Simulation summary

| Compound | Symmetry | Case | Theory | Result |
|---|---|---|---|---|
| AlAs3In2 | P3m1 | lattice parameters set to In2GaAs3 values | PBEsol | average nearest-neighbor distance 2.544 Å; average nearest-neighbor distance at the 4-coordinate Al site 2.514 Å |
| Bi2Sb2Se3Te3 | - | 2D slab, ε_biax = +1.6% in plane | PBE | average nearest-neighbor distance 2.907 Å; thickness between the outermost atoms 7.553 Å; smallest first-neighbour distance of antimony 2.693 Å; longest Sb–neighbour distance in the first coordination sphere 3.424 Å |
| InMn2Ni4Sb | R-3m | (0001) plane strained biaxially by +1%, remaining dimensions unchanged | PBE | average nearest-neighbor distance 2.608 Å; smallest first-neighbour distance of manganese 2.611 Å; longest Mn–neighbour distance in the first coordination sphere 3.090 Å |
| AsCrCuI | R3m | (0001) plane strained biaxially by +3%, remaining dimensions unchanged | PBE | average nearest-neighbor distance 2.481 Å; smallest first-neighbour distance of iodine 2.714 Å; longest I–neighbour distance in the first coordination sphere 2.714 Å |